Calculated properties

With r2SCAN meta-GGA, we obtain for migration of the C_{N}–Vac_{N} pair in zinc-blende BN (F4̄3m, cubic) (q=0) a migration barrier in all three dimensions of 7.31 eV and an energy of the highest saddle point for an impurity jump of 6.89 eV.
Calculations on the (001) surface of Sc3Te (Cmcm) (ending in ScTe over Sc) with r2SCAN meta-GGA yield a work function φ of 3.22 eV.
With HSE06 hybrid DFT, we obtain for Bi vacancy in Bi6MgO8(SO4)2 (C2) (site 4c at 0.16 0.58 0.99) a trap level Et − Ev (0/2+) of 1.08 eV and a trap depth Ec − Et (0/2+) of 3.23 eV.
Calculations on Vac_{Ag} in Ag1 Al1 Cd2 O4 (I4̄2m, tetragonal) with r2SCAN with HSE06 band edges (remark: further charges may be stable) yield a trap level Et − Ev (1−/0) of 0.93 eV and a trap depth Ec − Et (1−/0) of 0.43 eV.
With HSE06 hybrid DFT, we obtain for a (101̄7)-oriented surface of ilmenite-type ZnSnO₃ (R3̄, rhombohedral) (top layer O, then ZnO and SnO, from the bulk band edges) an electron affinity (EA) of 5.17 eV.
Calculations on the (100) surface of UMoC2 (Pnma) (ending in UMo over C) with r2SCAN meta-GGA yield a work function φ of 3.47 eV.
Calculations on the (111) surface of Heusler Pd2MnAl (Fm-3m) (ending in half a plane of Pd over Mn and, on the other side, ending in half a plane of Pd over Al) with r2SCAN meta-GGA yield a mean specific surface energy of 1.67 J m-2 and a mean surface stress (fxx + fyy)/2 (tension positive) of 1.8 N/m.
With r2SCAN meta-GGA, we obtain for the (10-1) surface of SrVHTeO6 (P21/c) (ending in O over O (out of VO), Sr (out of SrO), O (out of SrO), Te, V (out of VO), HO and O, from the bulk band edges) an electron affinity (EA) of 2.78 eV.
Calculations on Vac_{O} in Al2 Ca2 O9 Sn2 (Pbcn, orthorhombic) (site 8d at 0.01 0.23 0.93, in the growth that favours it most) with r2SCAN with HSE06 band edges (remark: further charges may be stable) yield a ΔEf(q = +2) with the Fermi energy at the VBM of -4.14 eV, a ΔEf(q = +1) with the Fermi energy at the VBM of -0.93 eV and a ΔEf(q = 0) with the Fermi energy at the VBM of 2.15 eV.
With r2SCAN meta-GGA, we obtain for neutral Vac_{Rh} in MnP-type RhSb (Rh-rich) a defect formation energy without geometry optimisation of 1.32 eV and a change in total magnetization of 0.0 μ_B.
With r2SCAN with HSE06 band edges, we obtain for Ga on Al's site in TiFeIrAl (F-43m) (in the growth that favours it most) an E_form (EF at midgap) of 0.14 eV.
With r2SCAN meta-GGA, we obtain for a (001)-oriented surface of tetragonal Y₂Ge₂O₇ (top layer a half layer of Y₂Ge₂O₂, then O) an occupied surface-state energy referenced to the valence band top of 0.51 eV and a scalar surface stress ½ Tr f (positive if tensile) of -1.3 N/m.
Calculations on Oᵢ in Ag2 O3 Se1 (P2₁/c, monoclinic) (in equilibrium with the phases into which the crystal would decompose) with r2SCAN with HSE06 band edges (remark: further charges may be stable) yield a ΔEf(q = 0) with the Fermi energy at the VBM of 1.27 eV, a ΔEf(q = -1) with the Fermi energy at the VBM of 3.98 eV and a ΔEf(q = -2) with the Fermi energy at the VBM of 6.21 eV.
Calculations on Mo2 S1 Se3 (P3m1, trigonal) with r2SCAN+rVV10 yield a nearest-neighbour Mo–S distance of 2.42 angstrom and a nearest-neighbour Mo–Se distance of 2.52 angstrom.
Calculations on a (101)-oriented surface of Ag1 O8 Rh1 S2 (C2/m, monoclinic) (top layer O, then 3 O) with r2SCAN meta-GGA yield an outward shift δz of outer O atoms with respect to mid-slab of 0.12 angstrom.
With r2SCAN with HSE06 band edges, we obtain for F on Se's site in Mg6SeS5 (C2/m) (in the growth that favours it most) a ΔEf(q = +1) with the Fermi energy at the VBM of -1.46 eV, a ΔEf(q = 0) with the Fermi energy at the VBM of 2.03 eV and a ΔEf(q = -1) with the Fermi energy at the VBM of 5.64 eV.
Calculations on a dilute Ga dopant in Dy1 Ru2 Si2 (I4/mmm, tetragonal) with r2SCAN meta-GGA (remark: it replaces Si; with a chemical potential of -1.92 eV for the replaced atom) yield a dissolution energy from the elemental solute of -0.64 eV.
With r2SCAN with HSE06 band edges, we obtain for Cd on Ag's site in AgBO2 (Cc) a trap level Et − Ev (1−/1+) of 1.41 eV and a trap depth Ec − Et (1−/1+) of 1.37 eV.
Calculations on Mg_{Hf}–Sc_{Hf} in Hf1 O4 Zr1 (Pc, monoclinic) (an ordered alloy) with r2SCAN meta-GGA (remark: the host may rearrange around Mg_Hf(0)) yield an association energy (positive = bound) for Mg_{Hf}⁰ + Sc_{Hf}¹⁻ → (Mg_{Hf}-Sc_{Hf})¹⁻ of 0.94 eV.
With r2SCAN+rVV10, we obtain for Al2 Te5 (Cmc2₁, orthorhombic) a χ (monolayer) of 3.58 eV, an out-of-plane distance between a layer's outermost nuclei of 4.10 angstrom, an interlayer distance in the bulk crystal of 6.91 angstrom and a shortest interlayer contact of 3.87 angstrom.
Calculations on O vacancy in BaAu2O4 (I41/a) with r2SCAN with HSE06 band edges yield an emission FWHM at 300 K for hole capture in charge state -1 of 0.36 eV.
With PBE0, we obtain for Ge_{La}–Ge_{La} in A-type La₂O₃ (remark: some electrons of Ge_La–Ge_La(-4) may be the host's own; Ge_La–Ge_La(-4) may not be converged; the host may rearrange around Ge_La–Ge_La(-4)) an association energy (positive = bound) for Ge_{La}³⁻ + Ge_{La}¹⁻ → (Ge_{La}-Ge_{La})⁴⁻ of -0.04 eV.
With r2SCAN+rVV10, we obtain for neutral Vac_{Br} in Br4 Nb1 O1 Tl1 (C2, monoclinic) (site 4c at 0.14 0.49 0.34, Br-rich) a defect formation energy without geometry optimisation of 2.73 eV.
With r2SCAN meta-GGA, we obtain for diffusion of interstitial He in ordered zinc-blende SiGe (F4̄3m, cubic) (q=0) a migration barrier in all three dimensions of 0.72 eV.
Calculations on a configurationally random alloy of PbₓIr₁₋ₓO₂ (x = 0.75) (P4₂/mnm, tetragonal) with r2SCAN meta-GGA yield a mean atomic volume of 13.3 Å3/atom.
With r2SCAN+U, we obtain for a (110)-oriented surface of Ba2 Co1 Mo1 O6 (Fm3̄m, cubic) (top layer 2 O, then Ba₂CoMoO₂, from the bulk band edges) an electron affinity (EA) of 3.61 eV.
Calculations on Vac_{C} in C1 Ho2 N6 Si4 (P2₁/c, monoclinic) with DD-RSH-CAM (remark: further charges may be stable; 4f levels left out) yield a trap level Et − Ev (2−/1−) of 3.87 eV, a trap depth Ec − Et (2−/1−) of 1.14 eV, a trap level Et − Ev (4−/2−) of 4.75 eV and a trap depth Ec − Et (4−/2−) of 0.25 eV.
Calculations on the (001) surface of TaNb2Ir (P42/mmc) (ending in half a plane of Ta over Nb2Ir) with r2SCAN meta-GGA yield a surface formation energy of 2.92 J m-2.
Calculations on Sb on S's site in CuSbS3 (R-3) with r2SCAN+rVV10 with HSE06 band edges (remark: further charges may be stable) yield a number of unpaired electrons in the +3 charge state of 0.00, a number of unpaired electrons in the +2 charge state of 1, a number of unpaired electrons in the +1 charge state of 0.00 and a number of unpaired electrons in the 0 charge state of 1.
With r2SCAN meta-GGA, we obtain for a (011̄2)-oriented surface of Al2 Ca3 Pt7 (R3̄m, rhombohedral) (top layer Pt₂Al, then Ca) an outward shift δz of outer Al atoms with respect to mid-slab of 0.06 angstrom and an outward shift δz of outer Pt atoms with respect to mid-slab of -0.22 angstrom.
With HSE06 hybrid DFT, we obtain for Ga on Si's site next to S on O's site in α-quartz SiO2 (P3221) (remark: Ga_Si–S_O(+3) has rearranged away from the named sites; Ga_Si–S_O(+3) may not be converged; S_O(+2) may not be converged; the host may rearrange around S_O(+2)) an association energy (positive = bound) for Ga_{Si}¹⁺ + S_{O}²⁺ → (Ga_{Si}-S_{O})³⁺ of 4.65 eV.
With r2SCAN meta-GGA, we obtain for a (113)-oriented surface of Ge1 Si15 (P1̄, triclinic) (top layer Ge1 Si15, then Ge1 Si15) a surface formation energy of 1.53 J m-2.